Computed values

Crystal; Space group; Case; Theory; Remark; Result
Mg3S2Se; No. 119; -; r2SCAN+D3(BJ); doubtful: it includes the strain energy of another functional's geometry; formation energy -1.63 eV per atom
VSbCl; No. 156; -; PBE+D3(BJ); "not the ground state; doubtful"; "density of states N(E) averaged over approximately EF ± 0.2 eV 0.438 states/eV per atom; DOS spin polarization near EF -14.68 %"
LaAgTa2O7; No. 119; -; PBE; -; theoretical energy band gap 1.52 eV
Ga3AlAs2Bi2; No. 8; -; PBEsol; -; compression modulus 53 GPa
Co2ZrSi6; No. 139; -; SevenNet-0 (machine-learned potential); -; formation energy -0.42 eV per atom
Cu7Ni; No. 225; -; rSCAN; -; density of states N(E) averaged over approximately EF ± 0.2 eV 0.298 states/eV per atom
GeSi2O6; No. 21; under 12 GPa; HSE06; -; theoretical lowest direct bandgap 6.732 eV
CaH12O6I2; No. 150; lattice fixed to that of CaH12O6Br2; LDA; doubtful; hole conductivity effective mass (directional harmonic mean) 0.747 m_0
hafnium titanate (HfTiO4); No. 8; -; PBEsol; -; volume per atom 13.1 Å³/atom
In2Ga2P3As; No. 160; biaxial ε∥ = +1.5%, (0001) plane; PBEsol; doubtful: the gap is so narrow that the bands may be crossed or inverted; theoretical lowest direct bandgap 0.100 eV
NbTiN2; P4/mmm; -2% biaxial strain in the (100) plane; MACE-MPA-0 (machine-learned potential); -; volume per atom 10.1 Å³/atom
W2MoSi6; No. 21; biaxial ε∥ = +2.4%, (100) plane; HSE06; -; theoretical lowest direct bandgap 1.009 eV